DFT results

Ag3 Cl2 F6 Fe1 in No. 12 by HSE -> sizes of the largest moments within atomic spheres (Fe) 4.06 μB, sizes of the largest moments within atomic spheres (Ag) 0.46 μB, sizes of the largest moments within atomic spheres (Cl) 0.24 μB
F1 Mn2 O3 in No. 38 by HSE -> sizes of the largest moments within atomic spheres (Mn) 3.25 μB
Al1 Ba2 Mo1 O6 in No. 139 by HSE -> sizes of the largest moments within atomic spheres (Mo) 0.50 μB
Cs2 Cu3 F12 Pd1 in No. 166 by HSE -> sizes of the largest moments within atomic spheres (Cu) 0.83 μB
CuAl2O4 in Fd-3m by HSE -> sizes of the largest moments within atomic spheres (Cu) 0.78 μB
Li5 Mn3 O16 P4 in No. 6 by HSE -> sizes of the largest moments within atomic spheres (Mn) 4.18 μB
O6 Ru1 Sr2 Ta1 in No. 225 by HSE -> sizes of the largest moments within atomic spheres (Ru) 0.63 μB
Cl6 Cs1 Mn1 Sc1 in No. 149 by HSE -> sizes of the largest moments within atomic spheres (Mn) 4.50 μB
Cr1 Cs1 F6 Pb1 in No. 74 by HSE -> sizes of the largest moments within atomic spheres (Cr) 2.42 μB
VO(HPO4)·2H2O in P21/c by HSE -> sizes of the largest moments within atomic spheres (V) 0.73 μB, sizes of the largest moments within atomic spheres (O) 0.10 μB
LaMn$_2$CmO$_6$ in No. 26 by HSE -> sizes of the largest moments within atomic spheres (Cm) 6.44 μB, sizes of the largest moments within atomic spheres (Mn) 3.33 μB
Li4CrO4 in Cmcm by HSE -> sizes of the largest moments within atomic spheres (Cr) 1.56 μB